Calculated properties

r2SCAN with semicore states predicts that an In atom (bonded to 5 O at 2.05 to 2.29 Å) in low-density a-InGaZnO4 (ρ = 5.53 g/cm³) (non-defective cell, melt-quench realization 5) (remark: such values missed their lab check, which had only other elements; a learned potential made the glass) has an indium-115 quadrupolar coupling C_Q of -275 MHz.